Crystal; Space group; System; Functional; Remark; Result
delta-Ni2Si; -; r2SCAN structure, axes b < a < c; PBEsol + Boltzmann transport with a constant mean free path; "the same calculation in r2SCAN missed its lab check; the mean Hall coefficient's sign depends on the scattering that is assumed"; "weak-field ordinary Hall coefficient at 295 K with the magnetic field along the a axis -0.232 ×10⁻¹⁰ m³/C; low-field Hall coefficient R_0 for H ∥ b at T = 295 K -1.72 ×10⁻¹⁰ m³/C; low-field ordinary R_H (295 K, H ∥ c) 0.116 ×10⁻¹⁰ m³/C; ordinary Hall effect (OHE) coefficient averaged over orientations at 295 K (weak field, negative for electrons) -0.612 ×10⁻¹⁰ m³/C"
cubic diamond (C); -; substitutional arsenic, charge 0, spin 1/2, about C3v symmetry, nucleus: C with 4 C at 1.52 to 1.56 Å, 2.55 Å from the atom with the most spin, mean of 3 alike; r2SCAN on HSE06 geometries; "the cell is far too small for this state; in a test radical the isotropic part was over 25% off the all-electron value"; "carbon-13 contact hyperfine coupling 33.9 MHz; anisotropic ¹³C HFC A_aniso (A∥ = A_iso + 2A_aniso) -0.25 MHz"
In-doped wurtzite Al0.83Sc0.17N with In on 2.08% of cation sites; -; stress-free, one quasi-random Al39Sc8InN48 cell, single domain; HSE06; the same calculation in r2SCAN+rVV10 missed its lab check; "piezoelectric charge constant d33 10.1 pm/V; piezoelectric charge constant d31 -3.9 pm/V; piezoelectric charge constant d15 -2.8 pm/V; piezoelectric strain coefficient d33,f of a laterally clamped film, along c 6.66 pm/V"
monoclinic HfO2; P21/c; interstitial C, net spin 0 μB at charge +4 and 1 μB at charge +3, in a metastable form at charge +4; r²SCAN; "one charge is never the lowest (negative U); such values missed their lab check"; emission FWHM at 0 K for electron capture in charge state +4 0.49 eV
antipolar Pbca HfO2 co-doped with 3.12% V on the cation sublattice and 1.56% N on the anion sublattice; -; stress-free, one quasi-random Hf31VO63N cell; GGA-PBEsol; not checked against measurements; "shortest pseudocubic lattice parameter 4.980 Å; intermediate axis length of the pseudocubic unit cell 5.039 Å; longest pseudocubic lattice constant 5.210 Å"
amorphous mixed oxide of indium, gallium and zinc in the atomic proportions 4:2:3; -; "O atom (bonded to 1 In and 2 Ga; 3.28 Å from the defect) at interstitial H (charge -1; as a hydroxyl; nearest metals Zn at 2.5 Å, Zn at 2.5 Å, In at 2.6 Å, In at 2.9 Å and In at 3.0 Å)"; LAK on r2SCAN geometries; "such values missed their lab check; a learned potential made the glass; it may ionize in a larger cell; metals trap two of the electrons, and in HSE06 such forms are almost never as stable as charge +1"; ¹⁷O NMR quadrupolar coupling parameter C_Q 4.58 MHz
Zn substituting for Mo at the (112)[1-10] symmetric tilt grain boundary in C11b MoSi2; -; 4.89 solute atoms per nm²; r2SCAN + Landauer transport; "this method missed its lab check on pure metals' clean boundaries; the solute changed the boundary's structure; the functionals differ widely on the added resistance; may not be converged; sensitive to the cell, as the crystal has few channels"; "added area-specific resistance vs. the undoped boundary -3.9 fΩ m²; ASR (area-specific resistance) 10.9 fΩ m²; average reflection probability R 58.7 %; Landauer conductance divided by cross-sectional area 0.05380 ×10¹⁵ S/m²"
CH3CH(CH3)CH3* → CH3C(CH3)CH3* + H* on the Si-terminated tetragonal WSi2(112) surface; -; -; harmonic transition-state theory on RPBE//rev-vdW-DF2; the reactant is unbound in this method, so this means little; "log10 k_fwd (s⁻¹) at 200 °C -4.0; log10 k_fwd (s⁻¹) at 300 °C -1.2; log10 k_fwd (s⁻¹) at 400 °C 0.7"
(101) surface of α-cristobalite SiO2 with 4.9 Q³ silanols/nm²; -; band of the scissor of CH2 bonded to C and Si (one mode per cell) at the reacting site after the step O-H* + Si(nPr)Cl3 → O-Si(nPr)Cl2* + HCl, 1.6 nm² cell; GGA-PBEsol; "not checked against measurements; the product may have lower forms; rough, from few k-points"; infrared band strength per cell, summed over the two in-plane axes 1.2 km/mol
ligand-exchange intermediate for IrCl3(g) + Al(CH3)3(g) → Ir(CH3)Cl2(g) + Al(CH3)2Cl(g); -; triplet, with both the old and the new bonds, off the path; ωB97X-D3(BJ); -; "Ir-Cl bond length (bond that breaks during the reaction) 2.36 Å; MBO(Ir–Cl) for the bond broken during the reaction 0.56; Al-C bond length (bond that breaks during the reaction) 2.32 Å; MBO(Al–C) for the bond broken during the reaction 0.41; distance between the Ir and C atoms that become bonded in the reaction 2.12 Å; bond order (Mayer) of the Ir–C bond formed on going from reactants to products 0.72"
interstitial O at the asymmetric 61.9° grain boundary (1 -5 5)/(-7 -1 1) (Σ17) in fluorite CoSi2; -; site ranked 26 of 77 from the most stable by a learned potential, 0.99 solute atoms per nm²; GGA-PBEsol; "not checked against measurements; may depend on the cell's size"; segregation energy ΔE_seg from the energetically preferred site in bulk CoSi2 (negative = attractive) -0.25 eV
Si(111) surface with each topmost Si atom bonded to one H atom; -; etch step (*Si)GeH2Cl + HCl(g) → *SiH + GeH2Cl2(g) (HCl breaking the last Ge-Si back bond), 1.15 nm² cell; rev-vdW-DF2//r2SCAN+rVV10; not checked against measurements; "energy change on adsorption of the intact reactant (negative if bound) -0.27 eV; ΣE(isolated products) − ΣE(isolated reactants) -0.10 eV; final-state energy relative to the separated reactants (products still adsorbed) -0.34 eV; desorption energy E_des of the volatile product 0.23 eV"
amorphous InGaZnO4 generated with a cooling rate of 3 K/ps; -; "Zn atom (bonded to 4 O; 2.63 Å from the defect) at interstitial H (charge -1; as H on metal; nearest metals Ga at 1.6 Å, In at 2.1 Å, Zn at 2.6 Å, Zn at 3.2 Å and Zn at 3.3 Å)"; r²SCAN; "not checked against measurements; a learned potential made the glass; usually not the lowest form at this charge; includes a lasting rearrangement of the glass; without the cell's charged background, about 0.2 eV higher per unit of positive charge; with the core hole its sign may differ"; "initial-state contribution to the Zn 1s binding energy shift from the average over Zn atoms in the defect-free film 0.31 eV; Zn 1s binding energy shift without final-state effects, relative to the same atom in the absence of the defect 0.36 eV"
RuAl; Pm-3m; (301) surface, unreconstructed, vicinal to Al-ended (100), lowest-energy edge termination in PBEsol at midway chemical potentials, whose least coordinated atom is Al with 6 neighbours, with 0.5 more Al atoms per period than the crystal and its terraces would have; r2SCAN+rVV10 on rescaled PBEsol geometries; not checked against measurements; work function φ 3.89 eV
HfZrO4; Pc; C on O's site next to interstitial H, polar orthorhombic phase, Hf and Zr in alternate (001) planes, charge +1, on the O site with 2 Zr at 2.04 to 2.16 Å and 1 Hf at 2.13 Å, atom: C with 1 H at 1.09 Å, 1 O at 1.55 Å, 1 Zr at 2.12 Å and 1 Hf at 2.21 Å, part of the defect; r²SCAN; -; ground-state q_Bader(C) -0.48 e
clean Cu(111); -; "reaction C11H19O2* + H2O → Hthd + OH* at a full inhibitor layer of 2,2,6,6-tetramethyl-3,5-heptanedione (enol) (bound by Hthd → C11H19O2* + ½ H2; 1.3 per nm²), 1.48 nm² cell"; r2SCAN+rVV10; -; transition-state Bader charge of the reacting H atom 0.65 e
bare alpha-Al2O3 (0001); -; "surface Al atom (bonded to 3 O, and to N of the adsorbate; 0.3 Å above the adsorbate-free surface's top heavy atom) beside intact adsorbed NMe3, coverage 0.73 per nm²"; HSE06 ΔSCF on r2SCAN+rVV10 geometries; -; ΔE_B(Al 2p3/2) relative to the substrate line -0.52 eV
B at the Σ3 STGB (boundary plane (111), tilt axis [1-10]) in bcc Mo; -; interstitial, 2.91 solute atoms per nm²; r2SCAN + Landauer transport; this method missed its lab check on pure metals' clean boundaries; "added area-specific resistance vs. the undoped boundary 0.008 fΩ m²; ASR (area-specific resistance) 0.793 fΩ m²; average reflection probability R 49.0 %; Landauer conductance divided by cross-sectional area 0.6177 ×10¹⁵ S/m²"
β-Si3N4; No. 176; interstitial palladium atom; r2SCAN with HSE06 band edges; "a lower state may be missing; less sure for a partly filled d or f shell; the host's gap may be too narrow"; "E(2+/1+) - E_VBM 0.68 eV; E_CBM - E(2+/1+) 5.08 eV; E(1+/0) - E_VBM 1.80 eV; donor ionization energy (1+/0) 3.97 eV; E(0/2-) - E_VBM 5.08 eV; E_CBM - E(0/2-) 0.68 eV"
the reactant complex of the gas-phase oxidative addition Rh(C2H4)Cp + CH3CH2I → Rh(C2H4)(C2H5)CpI; -; singlet; ωB97X-D3(BJ); -; "C-I bond length (bond that breaks during the reaction) 2.14 Å; MBO(C–I) for the bond broken during the reaction 0.99; distance between the Rh and C atoms that become bonded in the reaction 3.70 Å; bond order (Mayer) of the Rh–C bond formed on going from reactants to products 0.00; distance between the Rh and I atoms that become bonded in the reaction 2.58 Å; bond order (Mayer) of the Rh–I bond formed on going from reactants to products 0.60"
reaction Ti(N(CH3)2)(Cp)* → Ti(Cp)* + N(CH3)2* on Si-terminated C54-TiSi2(111); -; -; harmonic transition-state theory on rev-vdW-DF2; this method missed its lab check on barriers; "log10 k_fwd (s⁻¹) at 200 °C 8.1; log10 k_fwd (s⁻¹) at 300 °C 9.0; log10 k_fwd (s⁻¹) at 400 °C 9.6; common logarithm of the rate constant of the back reaction in s⁻¹ per site, at 300 °C and unit coverages 4.0"
monoclinic ZrO2; No. 14; substitutional selenium on the oxygen site, on the 4e site with 3 Zr + 1 O neighbours at a mean 2.21 Å; r2SCAN with HSE06 band edges; "the host's gap may be too narrow; the carriers probably lie mostly on the host's atoms"; "E(2+/0) - E_VBM 2.26 eV; E_CBM - E(2+/0) 2.94 eV"
NMe3 adsorbed on bare Ru(0001); -; coverage 0.99 per nm², intact; r2SCAN+rVV10 in VASP; this method missed its lab check; E_ad (negative values indicate attraction to the surface) -1.55 eV
cyclo[CCH2CH2CHCCHCH2CH]_ad + O_ad → cyclo[CCCH2CH2CCHCH2CH]_ad + OH_ad on the (111) surface of Ir; -; -; r2SCAN+rVV10//rev-vdW-DF2; not checked against measurements; reaction energy with each species adsorbed separately -0.13 eV